DFT results

ordered InP0.5As0.5(1 1 0) surface (P4/mmm), 13.9 Å film / mBEEF / computed band gap 0.00 eV
VPt2Se4Te2 (C2/m) / optB88-vdW / DOS near E_F (about ±0.4 eV) 0.526 states/eV per atom / spin polarization P close to the Fermi level 51.15 % / maximum spin magnetic moment on a single atom 1.791 μB
Rb2SbF5 (Cmcm), (001) surface, 6.8 Å film / DFT-HSE06 / EA 0.99 eV
ordered Mg0.5Zn0.5S(1 1 0) surface (I-42d), 7.8 Å film / HISS / EA 2.82 eV
TiAu4 (I4/m), Hf replacing Au, 25% Hf / mBEEF / DOS near E_F (about ±0.4 eV) 0.704 states/eV per atom
Cu3AgHg2Si2Se4Te4 (C2) / DFT-r2SCAN / mass per unit volume 6.260 g/cm^3 / nearest-neighbor distance averaged over all atoms 2.475 Å / length of lattice vector a 8.451 Å / unit cell dimension b 11.87 Å / length of lattice vector c 8.371 Å / β angle of the conventional unit cell 90.63 °
Hf2PSe2 (R-3m), sheet, 2 layers / DFT-r2SCAN / DOS near E_F (about ±0.2 eV) 0.295 states/eV per atom
GaAl4N5 (I4/m) / vdW-DF3-opt2 / conduction-band effective mass 0.47 mₑ
BaMgLa2O5 (Immm) / DFT-PBEsol / G_H 55.55 GPa / E_Hill 143.9 GPa / isotropic Poisson ratio (VRH) 0.295 / longitudinal acoustic velocity (polycrystalline average) 5.509 km s⁻¹ / isotropic aggregate V_S 2.970 km s⁻¹ / Θ_D (elastic) 398.3 K
Ca3SeC3(11-20) surface (P-6m2), 6.1 Å film / DFT (LDA) / EA 3.22 eV
NbVI6 (P-31m), neutral I interstitial, 24-atom cell, from the pure elements / r2SCAN+D3(BJ)-ATM / formation enthalpy 2.46 eV
PbSe (P63/mmc), (11-20) surface, 4.2 Å film / DFT-r2SCAN / VBM depth below vacuum 5.04 eV
BaIn6Ga2 (P4/mmm) / DFT-HSE06 / formation energy from the elements -0.19 eV/atom
Ag2SiSe3 (P2_1/c) / DFT-r2SCAN / computed direct gap E_g,dir 1.235 eV
TiVO4(1 0 0) surface (Pmma), 5.7 Å film / DFT-PBEsol / computed band gap 0.00 eV
Ru2Ir2Co (R3m) / DFT-r2SCAN (remark: doubtful; without LO-TO splitting) / highest phonon wavenumber at q = 0 (without LO–TO splitting) 257 1/cm
Hf3Cu4Si4 (C2/m), As replacing Si (3-fold site), 1 in 12 / DFT-PBEsol / substitutional energy 0.50 eV
RbNa2Au3Bi2 (R-3m), Ba replacing Rb, 1 in 4 / DFT-PBEsol / substitutional energy -1.04 eV
CdHg2Se2Te (Cm), Sb replacing Te, 1 in 6 / DFT-PBEsol (remark: doubtful: it includes the strain energy of another functional's geometry) / substitutional energy 1.24 eV
Na2ZnPH(1 0 0) surface (P2_1/m), 17.9 Å film / PBEsol+D3(BJ) (remark: doubtful: it includes the strain energy of another functional's geometry) / surface formation energy 0.56 J/m2
Ba2MgGa4Al3 (C222), Ge replacing Ga (site 3 of 3), 1 in 12 / r2SCAN+rVV10+SOC (remark: doubtful: it includes the strain energy of another functional's geometry) / substitutional energy -0.28 eV
Cs4LiNi5S8 (P1), middle pair / r2SCAN+rVV10 (remark: doubtful: the moment doesn't fit the electron count, so bands are partly filled on this k-mesh) / net spin magnetisation per cell 1.742 μB / maximum spin magnetic moment on a single atom 0.265 μB
Cs2MoOCl5(1 0 0) surface (I4mm), 3.6 Å film / HSE12s / maximum spin magnetic moment on a single atom 0.507 μB
Ti5V3O16 (P1) / DFT-r2SCAN / computed band gap 0.42 eV